DFT results

| Crystal | Symmetry | System | Method | Result |
|---|---|---|---|---|
| Heusler Co2MnGa | Fm-3m | Zn substituting for Mn, 1 in 8 | r2SCAN meta-GGA | density of states N(E) averaged over approximately E_F ± 0.4 eV 0.770 states/eV per atom; spin polarisation of the electronic states near the Fermi level -12.79 %; max. atomic spin moment m_s 3.183 Bohr magnetons |
| Nb2Fe | I4/mcm | Co substituting for Fe, 1 in 8 | HISS | density of states N(E) averaged over approximately E_F ± 0.4 eV 0.662 states/eV per atom |
| orthorhombic MnPt2Ni5 | Pmmm, No. 47 | Li substituting for Ni (site 2 of 4), substitution level 1/20 | r2SCAN meta-GGA | density of states N(E) averaged over approximately E_F ± 0.4 eV 0.822 states/eV per atom; spin polarisation of the electronic states near the Fermi level -55.29 %; net spin magnetic moment per cell 32.93 Bohr magnetons; max. atomic spin moment m_s 3.874 Bohr magnetons |
| trigonal TiSnSe4 | P-3m1, No. 164 | - | rVV10 | density of states N(E) averaged over approximately E_F ± 0.4 eV 0.354 states/eV per atom |
| rhombohedral V2HfTa2C5 | R3m, No. 160 | B substituting for C (next to 3 Hf and 3 Ta), substitution level 1/20 | r2SCAN meta-GGA | density of states N(E) averaged over approximately E_F ± 0.4 eV 0.337 states/eV per atom |
| trigonal AlB3P2As2 | P3m1, No. 156 | - | r2SCAN+D4 | density of states N(E) averaged over approximately E_F ± 0.4 eV 0.119 states/eV per atom |
| tetragonal Mg2WPd9 | P4/mmm, No. 123 | neutral Pd on the W site, 48 atoms/cell | r2SCAN meta-GGA | density of states N(E) averaged over approximately E_F ± 0.4 eV 0.748 states/eV per atom |
| monoclinic CuIn2S2Se2 | C2, No. 5 | As substituting for Se, substitution level 1/10 | N12 | density of states N(E) averaged over approximately E_F ± 0.4 eV 0.547 states/eV per atom |
| Sr2Rh4Sn3Sb | C222 | - | r2SCAN meta-GGA | density of states N(E) averaged over approximately E_F ± 0.4 eV 0.532 states/eV per atom |
| tetragonal TiRh5As | P4/mmm, No. 123 | Ir substituting for Rh (11-fold site), substitution level 1/20 | r2SCAN+SOC | density of states N(E) averaged over approximately E_F ± 0.4 eV 0.743 states/eV per atom |
| tetragonal Hf3Cu | P4/mmm, No. 123 | - | DFT (PBEsol) | density of states N(E) averaged over approximately E_F ± 0.4 eV 0.869 states/eV per atom |
| cubic TlPdF3 | Pm-3m, No. 221 | In substituting for Tl, substitution level 1/8 | DFT (PBEsol) | density of states N(E) averaged over approximately E_F ± 0.4 eV 0.270 states/eV per atom |
| tetragonal TaNb6 | I4/mmm, No. 139 | - | r2SCAN meta-GGA | density of states N(E) averaged over approximately E_F ± 0.4 eV 1.368 states/eV per atom |
| CaLa4Te5 | I4/mmm | neutral La-on-Ca antisite, 50-atom cell | DFT-LDA | density of states N(E) averaged over approximately E_F ± 0.4 eV 0.507 states/eV per atom |
| Sc12TiAl3 | P4/mmm | La substituting for Sc (site 1 of 5), 1 in 24 | r2SCAN meta-GGA | density of states N(E) averaged over approximately E_F ± 0.4 eV 1.242 states/eV per atom |
| Nb3V2CN4 | P3m1 | - | DFT-LDA | density of states N(E) averaged over approximately E_F ± 0.4 eV 0.409 states/eV per atom |